Calculated properties

Formula  Symmetry  Case  Method  Remark  Computed E_gap [eV]  experiment
CdCsMg3Sb3  Pmm2  -  SCAN0  -  2.0  -
CaPt2SiZn  P4/nmm  -  DFT (r2SCAN)  -  0.0  -
AgCa2CuF2S2  P-4m2  using the Sr2AgCuS2F2 cell parameters  evGW0@r2SCAN  -  2.0  -
Ga2TeS  P4/mmm  -  DFT (PBEsol)  -  0.0  -
Cu3Sn  I4/mmm  -  HISS  -  0.0  Cu3Sn (phase not stated): band gap = 0 eV (a metal, no gap)
MgPb4Se2Te3  I4mm  -  hybrid DFT (HSE06)  -  0.9  -
AgNbO4Zn  I-4  biaxially strained by +0.75% in the (001) plane  DFT (PBEsol)  -  1.9  -
ordered SnSe0.75Te0.25  -  isolated sheet, using the Ge4Se3Te cell parameters  hybrid DFT (HSE06)  doubtful: the cells may differ in a second way, such as a distortion that only some of them made, so their differences needn't come from the stated change  0.6  -
CaCu2Sn2  Cmcm  -  revTPSS  -  0.0  -
C18H16N2O4  P-1  -  PBEsol0  -  4.2  -
BiTaS4  P2/m  -  r2SCAN+D3(BJ)+SOC  -  0.0  -
Y2WMoSi2C  Cm  -2% uniaxial strain along [001]  hybrid DFT (HSE06)  -  0.0  -
GeO8Zr3  I-42m  pressure: 4.5 GPa  TASK  -  5.3  -
PtSe  R-3m  -  rVV10  -  0.0  -
Cl6CuNiRb2  P-3m1  -  r2SCAN+rVV10  -  0.0  -
Cr2S4Zr  C2/m  magnetic ordering: ferromagnetic  hybrid DFT (HSE06)  -  0.0  -
MoSe4Sn  C2/m  -  DFT (r2SCAN)  -  0.0  -
ReTa4Te10  Cm  biaxially strained by -2% in the (001) plane  HISS  -  0.0  -
zirconium(IV) molybdate  P-3m1  pressure: 1.5 GPa  hybrid DFT (HSE06)  -  4.5  -
NiPtCuAl3  Pmm2  -  DFT (PBEsol)  -  0.0  -
Gd2S3-type yttrium sesquioxide  -  (001)-plane biaxial strain: +1.6%, cell clamped out of plane  hybrid DFT (HSE06)  -  4.3  unstrained Y2O3 (Ia-3): band gap = 5.6 eV (approximate value)
C17H22B10  P-1  pressure: 1 GPa  HSE06+D3(BJ)  -  2.5  -
VRuCoIn  P4mm  -  DFT (r2SCAN)  -  0.0  -
Fe2GaC  P-6m2  -2% biaxial strain in the (10-10) plane  DFT (r2SCAN)  doubtful  0.0  -
tetragonal silver gallium disulfide  -  biaxially strained by -0.8% in the (100) plane  hybrid DFT (HSE06)  -  2.3  unstrained AgGaS2 (chalcopyrite, I-42d): band gap = 2.6 eV (direct, approximate)
ordered Zr0.75Ti0.25Se2  Cmmm  [010] axis strained by +3%, remaining dimensions unchanged  sX-LDA  -  0.3  -
C18H15NO2  P21  -  HSE06+D3  -  4.4  -
γ′-Co3Ta  -  +3% [111] uniaxial strain  rMS-RPBEl  -  0.0  -
Bi2CaHg2Na2  R-3m  biaxially strained by +2% in the (0001) plane  hybrid DFT (HSE06)  -  0.0  -
In5PdY3  P-62m  -1.5% [1-100] uniaxial strain  hybrid DFT (HSE06)  -  0.0  -
Al2CuPSe2  I-4m2  -  WC  -  0.9  -
ScZn2SbO6  R3  -  hybrid DFT (HSE06)  -  4.4  -